Q: What does r²SCAN on HSE06 geometries give for F_O in monoclinic zirconium(IV) oxide (charge 0, spin 1/2, on the O site with 3 Zr at a mean 2.09 Å, about C1 symmetry, nucleus: Zr with 7 O at 2.06 to 2.25 Å, 3.41 Å from the atom with the most spin)?
A: The spin density integrated over the atom's Voronoi cell is 0.037 electrons.

Task: estimate the r²SCAN on HSE06 geometries result for the V_Si-V_Si complex in diamond cubic elemental silicon (charge -1, spin 1/2, about Cs symmetry, nucleus: Si with 3 Si at 2.37 to 2.44 Å, 4.36 Å from the atom with the most spin, mean of 2 alike) (remark: the ground state is unsure; may not be the lowest state of this charge; may be spin-contaminated; not the lowest state that a search found).
Answer: spin density integrated over the atom's Voronoi cell 0.072 electrons

Q: What does PBEsol on HSE06 geometries give for interstitial C in β-Si3N4 (P63/m) (charge +3, spin 1/2, about Cs symmetry, nucleus: Si with 4 N at 1.70 to 1.87 Å, 2.35 Å from the atom with the most spin, mean of 2 alike)?
A: The spin density integrated over the atom's Voronoi cell is 0.030 electrons.

Q: What does r²SCAN on HSE06 geometries give for P on Si's site next to interstitial C in 4H-SiC (P63mc) (4H polytype, charge +1, spin 1, on the hexagonal site of Si, about Cs symmetry, nucleus: C with 1 C at 1.36 Å, 1 P at 1.70 Å and 1 Si at 1.82 Å, part of the defect, 1.36 Å from the atom with the most spin)?
A: The spin density integrated over the atom's Voronoi cell is 0.606 electrons.

Q: What does DFT-HSE06 give for the V_O-V_O complex in tetragonal hafnium(IV) silicate (HfSiO₄) (I4₁/amd) (charge +1, spin 1/2, about C2v symmetry, nucleus: Si with 4 O at 1.62 to 1.65 Å, 5.43 Å from the atom with the most spin, mean of 2 alike)?
A: The spin density integrated over the atom's Voronoi cell is 0.003 electrons, the N_s↑ − N_s↓ in the atom's PAW sphere is 0.001 electrons, the local p-channel spin population (PAW-sphere projection) is 0.001 electrons and the atomic d spin population ρ_d (PAW sphere) is 0.001 electrons.

Q: What does DFT-HSE06 give for Nᵢ in quartz (silicon(IV) oxide) (P3₂21) (charge 0, spin 1/2, about C1 symmetry, nucleus: Si with 4 O at 1.61 to 1.62 Å, 2.74 Å from the atom with the most spin)?
A: The spin density integrated over the atom's Voronoi cell is 0.001 electrons.

Q: What does DFT-HSE06 give for Fe on Si's site in Si2N2O (Cmc21) (charge 0, spin 2, about C1 symmetry, nucleus: Si with 1 O at 1.61 Å and 3 N at 1.72 to 1.73 Å, 3.01 Å from the atom with the most spin)?
A: The spin density integrated over the atom's Voronoi cell is 0.013 electrons, the N_s↑ − N_s↓ in the atom's PAW sphere is 0.003 electrons, the local p-channel spin population (PAW-sphere projection) is 0.007 electrons and the atomic d spin population ρ_d (PAW sphere) is 0.002 electrons.

Task: estimate the DD-PBE0 on HSE06 geometries result for N on O's site next to interstitial H in bixbyite In2O3 (Ia-3) (charge +1, spin 1/2, about C1 symmetry, nucleus: In with 5 O at 2.15 to 2.23 Å and 1 N at 2.19 Å, 2.19 Å from the atom with the most spin) (remark: this charge is never the stable one).
Answer: spin density integrated over the atom's Voronoi cell -0.006 electrons

Task: estimate the DD-PBE0 on HSE06 geometries result for a vacancy of O next to a vacancy of O in cubic Y2O3 (Ia-3) (charge -1, spin 1/2, about C2 symmetry, nucleus: Y with 5 O at 2.23 to 2.33 Å, 3.56 Å from the atom with the most spin, mean of 2 alike).
Answer: spin density integrated over the atom's Voronoi cell -0.006 electrons

Q: What does r²SCAN on HSE06 geometries give for Al on Hf's site in HfZrO4 (Pc) (polar orthorhombic phase, Hf and Zr in alternate (001) planes, charge 0, spin 1/2, about C1 symmetry, nucleus: Hf with 7 O at 2.04 to 2.27 Å, 3.73 Å from the atom with the most spin) (remark: a lower, rearranged state exists)?
A: The spin density integrated over the atom's Voronoi cell is -0.001 electrons.

Q: What does DD-PBE0 on HSE06 geometries give for the Fᵢ-Al_Hf complex in monoclinic hafnium(IV) oxide (charge -1, spin 1/2, about C1 symmetry, nucleus: Hf with 7 O at 2.06 to 2.36 Å and 1 F at 2.20 Å, 2.24 Å from the atom with the most spin) (remark: this charge is never the stable one)?
A: The spin density integrated over the atom's Voronoi cell is -0.002 electrons.

Q: What does DFT-HSE06 give for Cl_N in wurtzite aluminium nitride (P6₃mc) (charge -1, spin 1/2, about Cs symmetry, nucleus: Al with 4 N at 1.87 to 1.90 Å, 5.22 Å from the atom with the most spin, mean of 2 alike)?
A: The spin density integrated over the atom's Voronoi cell is 0.003 electrons, the N_s↑ − N_s↓ in the atom's PAW sphere is 0.001 electrons and the local p-channel spin population (PAW-sphere projection) is 0.001 electrons.